Simulation summary

Y8Si3AsTe4 (R-3m) by r²SCAN+rVV10 → electrons per atom (filled shells, Y 4d) 2.0, electrons per atom (filled shells, Si 3p) 3.3, band centre from the Fermi level (filled shells, Si 3p) -1.67 eV, electrons per atom (filled shells, As 4s) 1.5, band centre from the Fermi level (filled shells, As 4s) -11.02 eV, electrons per atom (filled shells, As 4p) 4.0
Bi2InCrO6 (P2_1/c, #14) by r²SCAN+U → magnetisation 0.28 T
Ca2Zn10Al (Pnnm, #58) by r²SCAN → volume 17.7 Å³ per atom
Sr2FeWO6 (P2_1/c, #14) by HSE → theoretical band gap 2.00 eV
Hf3Ru4P4 (Immm) by r²SCAN → states at Fermi level with spin-orbit coupling 0.41 per eV per atom, cohesive energy with spin-orbit coupling 6.09 eV/atom
Y3Mg3PdAg2 (P-62m, #189) by r²SCAN → volume 22.9 Å³ per atom
Rh5Ge2Si (Pbam, #55) by r²SCAN → states at the Fermi level per eV per atom of its element (Rh 4d) 0.76, states at the Fermi level per eV per atom of its element (Ge 4s) 0.041, states at the Fermi level per eV per atom of its element (Ge 4p) 0.18, states at the Fermi level per eV per atom of its element (Si 3p) 0.19
La2CoCu (P21/m) by r²SCAN (remark: metallic, and in good metals electrons carry most of the heat) → bulk over shear modulus 3.35, longitudinal sound speed 2.92 km/s, transverse sound speed 1.35 km/s, mean sound speed 1.52 km/s, Debye temperature 157 K, minimum lattice thermal conductivity 0.38 W/(m K)
BaRhGa (P213) by r²SCAN → volume 26.1 Å³ per atom
BaCrN3 (P2_1/m, #11) by r²SCAN → elastic constant (C11) 194 GPa, elastic constant (C12) 44.7 GPa, elastic constant (C13) 48.6 GPa, elastic constant (C22) 194 GPa, elastic constant (C23) 47.5 GPa, elastic constant (C33) 139 GPa
Ca3MgAg8 (R3m, #160) by r²SCAN → nearest neighbours (Ag–Ag) 2.81 Å, nearest neighbours (Ca–Ag) 3.19 Å, nearest neighbours (Mg–Ag) 3.23 Å
ZrTaAl6 (P4/mmm, #123) by r²SCAN → mean Bader basin volume (Zr) 16.4 Å³, mean Bader basin volume (Ta) 23.6 Å³, mean Bader basin volume (Al) 15.4 Å³
BaAg2Hg2O4 (P4/nbm, #125) by r²SCAN → mean Bader basin volume (Ag) 22.3 Å³, mean Bader basin volume (Ba) 24.5 Å³, mean Bader basin volume (Hg) 20.1 Å³, mean Bader basin volume (O) 13.9 Å³
ordered Ba0.5Sr0.5Zn2 (Immm, #71) by r²SCAN → absorption of a small sphere in water (400 to 700 nm) 40 μm²/μm³, absorption of a small sphere in water (700 to 1350 nm) 5.5 μm²/μm³
ZnAl2Te4 (Fd-3m, #227) by r²SCAN+rVV10 shifted to the HSE06 gap → refractive index at long wavelengths 3.08, electronic permittivity 9.51, refractive index at 589 nm 3.46, onset of direct absorption at 1 per μm 1.65 eV, theoretical onset above band gap 0.48 eV, onset of direct absorption at 10 per μm 2.85 eV
KNbB2O6 (Pmn2_1, #31) by r²SCAN with spin–orbit coupling → valence spin splitting 0.00 meV, conduction spin splitting 7 meV, conduction spin splitting coefficient α 0.09 eV Å